DFT results

Cs2KPmCl6 (space group No. 14) by r2SCAN+rVV10 → shortest Pm–Cl bond length 2.71 angstrom, shortest K–Cl bond length 3.00 angstrom, shortest Cs–Cl bond length 3.46 angstrom
Pt4SeS3 (space group P-4m2) by DFT (r2SCAN) → shortest Pt–S bond length 2.33 angstrom, shortest Pt–Se bond length 2.42 angstrom
Sr4CaGe3 (space group No. 140) by DFT (r2SCAN) → nearest-neighbour Ge–Ge distance 2.62 angstrom, shortest Sr–Ge bond length 3.19 angstrom, shortest Ca–Ge bond length 3.21 angstrom
C20H30N8O8 (space group No. 2) by r2SCAN+rVV10 → shortest H–N bond length 1.02 angstrom, shortest C–H bond length 1.08 angstrom, shortest C–O bond length 1.23 angstrom, shortest O–N bond length 1.23 angstrom, shortest C–N bond length 1.33 angstrom, nearest-neighbour C–C distance 1.38 angstrom
PbScInBr6 (space group No. 149) by r2SCAN+rVV10 → shortest Sc–Br bond length 2.66 angstrom, shortest Pb–Br bond length 3.01 angstrom, shortest In–Br bond length 3.23 angstrom
BaYZn2Ge2 (space group No. 164) by DFT (r2SCAN) → shortest Zn–Ge bond length 2.46 angstrom, shortest Y–Zn bond length 3.12 angstrom, shortest Ba–Ge bond length 3.54 angstrom
LuOsH5 (space group No. 63) by DFT (r2SCAN) → shortest Os–H bond length 1.68 angstrom, shortest Lu–H bond length 2.22 angstrom
Y6IrZn5 (space group Cmmm) by DFT (r2SCAN) → shortest Y–Ir bond length 2.97 angstrom, shortest Y–Zn bond length 3.01 angstrom
Ba6N3Se (space group No. 11) by r2SCAN+rVV10 → shortest Ba–N bond length 2.49 angstrom, shortest Ba–Se bond length 3.31 angstrom
Li6NClF2 (space group No. 12) by DFT (r2SCAN) → shortest Li–F bond length 1.85 angstrom, shortest Li–N bond length 1.91 angstrom, shortest Li–Cl bond length 2.44 angstrom
CoSn(PO4)2 (space group No. 11) by r2SCAN+U → shortest P–O bond length 1.49 angstrom, shortest Co–O bond length 1.99 angstrom, shortest Sn–O bond length 2.00 angstrom
Sc6PtAl3 (space group No. 11) by DFT (r2SCAN) → shortest Sc–Pt bond length 2.71 angstrom, shortest Sc–Al bond length 2.84 angstrom
La3Mg4 (space group No. 139) by DFT (r2SCAN) → nearest-neighbour Mg–Mg distance 3.11 angstrom, nearest-neighbour La–La distance 3.51 angstrom
NaMn2AcF8 (space group No. 82) by r2SCAN+U → shortest Mn–F bond length 2.05 angstrom, shortest Na–F bond length 2.46 angstrom, shortest Ac–F bond length 2.48 angstrom
Ca5Rh (space group No. 62) by DFT (r2SCAN) → shortest Ca–Rh bond length 2.82 angstrom
Li4GaCr3O8 (space group No. 10) by r2SCAN+U → shortest Ga–O bond length 1.99 angstrom, shortest Cr–O bond length 2.00 angstrom, shortest Li–O bond length 2.12 angstrom